DFT-r2SCAN run on added helium atom in amorphous Ti37Al27C36, in one cell, at the most stable site, with nearby atoms Al 1.98, C 2.38, Ti 3.09 Å away, without zero-point energy (remark: not checked against measurements; a learned potential made the glass) finished: dissolution energy at the most stable site per atom, from He gas = 1.27 eV
PBEsol on rescaled r²SCAN geometries run on added oxygen atom in amorphous WSi2, one cell, deepest site, nearby atoms: Si 1.68 Å, Si 1.71 Å, W 2.29 Å, ZPE omitted (remark: not checked against measurements; the glass itself settled at a site, which makes this unsure; a learned potential made the glass) finished: E_sol (most stable site, per atom, vs. triplet O2 gas) = -2.40 eV
PBEsol on rescaled r²SCAN geometries run on added carbon atom in amorphous Ta4N5, single model, ground-state site, Ta neighbours (2.11, 2.18, 2.22, 2.24, 2.26 Å), ZPE not included (remark: not checked against measurements; a cell of the glass isn't fully settled; a most stable site has a host atom moved to another place, and a lower one may have been missed; a learned potential made the glass) finished: ΔE_sol per atom at the most stable site, referenced to diamond = -0.35 eV
RPBE on rescaled r²SCAN geometries run on added argon atom in amorphous Ru50Ta50, in one cell, at the most stable site, with nearby atoms Ru 2.44, Ru 2.67, Ta 2.67, Ru 2.75, Ta 2.75, Ta 2.77 Å away, without zero-point energy (remark: not checked against measurements; a site's energy may be too low, if the glass itself settled; a most stable site has a host atom moved to another place, and a lower one may have been missed; a learned potential made the glass) finished: dissolution energy at the most stable site per atom, from Ar gas = 6.41 eV